formula & symmetry & system & functional & remark & result \\
\hline
LaYAgCu & F$\bar{4}$3m & - & r2SCAN+SOC & - & electronic DOS in a window of about ±0.2 eV centered on the Fermi energy 0.685 states/eV per atom; mean Fermi velocity ⟨v$_{F}$⟩ 4.229 10⁵ m/s \\
BaAuAl$_{2}$Ge & I4mm & (100) face, 8.9 Å thick film & HSE06 & - & WF 3.48 eV \\
RhCu2Al3 & P-3m1 & - & PBEsol & - & formation energy per atom -0.53 eV atom⁻¹ \\
ZrTeSe$_{4}$ & P2/m & Zr-site vanadium, 1/4 substitution & HSE06+D3(BJ) & doubtful: the moment doesn't fit the electron count, so bands are partly filled on this k-mesh & calculated width of the largest electronic gap close to E$_{F}$ 0.927 eV; calculated electronic gap between occupied and empty levels 0.000 eV; cell spin magnetic moment 1.5 Bohr magnetons; maximum site-projected spin moment 1.844 Bohr magnetons \\
orthorhombic LaInO$_{3}$ & - & In-site Re, 25% Re doping & PBEsol & - & cell spin magnetic moment 2 Bohr magnetons \\
Pd$_{2}$AuSi$_{4}$ & R$\bar{3}$m & - & PBEsol & - & electronic DOS in a window of about ±0.4 eV centered on the Fermi energy 0.310 states/eV per atom \\
Ti$_{2}$CrRh & P4/mmm & (110) face, 8.5 Å thick film & LDA & doubtful & WF 4.71 eV \\
GdRuSi & P4/nmm & - & LDA & - & electronic DOS in a window of about ±0.2 eV centered on the Fermi energy 0.839 states/eV per atom; spin polarization ratio near the Fermi energy -20.37 %; maximum site-projected spin moment 6.977 Bohr magnetons \\